Simulation summary

We ran r2SCAN meta-GGA on magnesium fluorotitanate (MgTiF$_{6}$) (Fm$\bar{3}$m) and found that its clamped-ion permittivity ε$_{∞}$ computed with the r2SCAN functional is 2.14.

When HgCd(CO3)2 (P2) is calculated with r2SCAN meta-GGA, the mean atomic volume is 12.1 A^3/atom.

We ran DFT (PBE) on the scandium beryllium germanide Sc$_{2}$BeGe$_{2}$ (Immm) and found that its formation energy from the elements is -0.55 eV atom⁻¹.

We ran r2SCAN meta-GGA on the thorium technetium germanide ThTc$_{2}$Ge$_{2}$ (I4/mmm) (remark: the magnetic order is undecided) and found that its net spin moment is 0.00 μB/atom.